DFT results

PBE+D3 predicts that tetragonal lithium indium oxide (-2.4% biaxial strain in the (001) plane) has a cell volume per atom of 11.2 Å³ per atom.